r2SCAN+rVV10 predicts that Tl₂PdAs₄Se₆S₂ in P1̄, no. 2 (temperature: 300) has a κL along c at room temperature (r2SCAN-BTE) of 0.28 W m-1 K-1.

HSE06 hybrid DFT predicts that Sc₃InS₆ in R3, no. 146 has a theoretical bandgap energy of 2.40 eV.

r2SCAN+rVV10 gives BeIn₆As₄Se₄(001) in P4̄2m, no. 111 a valence band maximum below the vacuum level of 5.46 eV.

r2SCAN+rVV10 gives SiP in R3m, no. 160 an elastic shear modulus of 31 GPa and an E of 75 GPa.

r2SCAN meta-GGA predicts that LiTi6C5O2 in R-3m has a formation enthalpy of -1.54 eV atom⁻¹.

HSE06+D3 predicts that Cs₂KSb in P6₃/mmc, no. 194 has a formation enthalpy of -0.52 eV atom⁻¹.

r2SCAN meta-GGA gives rosiaite-type CaSb₂O₆(0001) a valence band maximum below the vacuum level of 5.69 eV.

r2SCAN+rVV10 predicts that the (110) surface of In8AsP7 in F-43m has a surface energy of 0.83 J/m^2.

r2SCAN+rVV10 gives CsKSb in Pnma, no. 62 a theoretical bandgap energy of 0.39 eV.

optB86b-vdW gives Rh₃Se₄ in C2/m, no. 12 a magnetic moment of 0.00 μB per atom.

r2SCAN meta-GGA gives Mg₂HgZnSb₄ in Pc, no. 7 an energy above the convex hull of competing phases of 68 meV/atom.

Boltzmann equation in PET-MAD, on a structure that the potential relaxed and DFT didn't gives ZrTaSiBO8 in I-4m2 (temperature: 300) a MLIP-BTE fraction of phonon thermal conductivity arising from intermode tunneling at room temperature of 2.00 %, a 4ph share of the total scattering rate of heat-carrying phonons at room temperature (phonon BTE with an ML potential) of 4.0 %, a Λ at κ_cum/κL = 0.5 (MLP-based phonon BTE, 300 K) of 68.5 nm, a κ_lat (a axis, 300 K, MLIP-BTE) of 12.85 W m-1 K-1, a b-axis lattice thermal conductivity at room temperature (machine-learned interatomic potential, phonon BTE) of 12.85 W m-1 K-1 and a lattice contribution to the c-axis thermal conductivity at room temperature from Boltzmann transport theory with a machine learning potential (MLP) of 16.08 W m-1 K-1.

r2SCAN+U gives MnSi(BO₃)₂ in R3̄, no. 148 an elastic shear modulus of 95 GPa and an E of 242 GPa.

r2SCAN+rVV10 gives GeS₂F₁₂ in Pnnm, no. 58 a ρ of 2.91 g/cm^3 and a cohesive energy of 3.49 eV atom⁻¹.

r2SCAN meta-GGA gives TiMoN₂ in P6₃/mmc, no. 194 a K0 of 323 GPa.

r2SCAN meta-GGA predicts that MgZnIn₄Ge₂P₈ in P4̄2m, no. 111 has a ρ of 4.19 g/cm^3, an energy above the convex hull of competing phases of 23 meV/atom and a cohesive energy of 3.32 eV atom⁻¹.

r2SCAN meta-GGA predicts that LiSrAlSb₂ in P2/m, no. 10 has an average volume per atom of 28.0 Å³ per atom.

r2SCAN meta-GGA gives the (101) surface of FeCu in P4/mmm a WF of 4.80 eV.

r2SCAN+U gives LiCuO2 in C2/m a wavenumber of the most intense Raman band in the region above 50 cm⁻¹ of 620 1/cm, an absolute Raman efficiency of the dominant line at wavenumbers greater than 50 cm⁻¹ of 11534.9 10⁻⁹ per cm and steradian, a total Raman dS/dΩ (non-LO modes with ω > 50 cm⁻¹) of 14056.7 10⁻⁹ per cm and steradian, a fraction of the total integrated Raman intensity in the strongest peak of 82 % and a maximum phonon frequency ω_max at the Gamma point (no NAC) of 668 1/cm.

r2SCAN+U gives Mg₄NiO₅ in C2/m, no. 12 an elastic shear modulus of 130 GPa and an E of 312 GPa.

r2SCAN meta-GGA gives TaFeAs in F4̄3m, no. 216 an elastic shear modulus of 110 GPa and an E of 281 GPa.

HSE06 hybrid DFT predicts that antifluorite Mg2Ge in Fm-3m has a formation enthalpy of -0.32 eV atom⁻¹. In the lab, it shows a formation enthalpy of -115 kJ/mol.

r2SCAN+rVV10 predicts that the (10-17) surface of AlHS in R3m has a surface energy of 0.46 J/m^2.

AMSET (on r2SCAN's bands) gives InO(OH) in Pmn2₁, no. 31 (wavelength: 248, thickness: 2000, diameter: 50, bias: 3, gap: HSE06, bands: semilocal) an electron mobility in the photodiode of 189.0 cm² V⁻¹ s⁻¹ and a photodiode hole mobility μh of 3.3 cm² V⁻¹ s⁻¹.

r2SCAN meta-GGA gives NiCo2O4 in Imma a formation enthalpy of -1.29 eV atom⁻¹.

HSE06 hybrid DFT gives K₄ZnSeS₂ in P1̄, no. 2 a formation enthalpy of -1.15 eV atom⁻¹.

r2SCAN+rVV10 gives InSb₃O₆(100) in P2₁/c, no. 14 a surface energy of 0.45 J/m^2.

a learned potential, Reuss's bound at 300 K, on a structure that the potential relaxed and DFT didn't predicts that LaAlTeO₆ in P6₃22, no. 182 has a Reuss bulk modulus at room temperature from a machine-learning interatomic potential of 149.3 GPa.

HSE06 hybrid DFT gives P₄S₆ in F4̄3m, no. 216 a theoretical bandgap energy of 2.72 eV.

DD-r2SCANH with spin-orbit coupling predicts that Sr₆ScAl(BO₃)₆ in R3̄, no. 148 has a theoretical bandgap energy of 8.86 eV.

r2SCAN meta-GGA gives Ca₂Hf₂ON₃ in R3̄m, no. 166 a K0 of 183 GPa.

r2SCAN meta-GGA predicts that ZrNb2WO4(AsO4)4 in P4 has an elastic shear modulus of 54 GPa and an E of 126 GPa.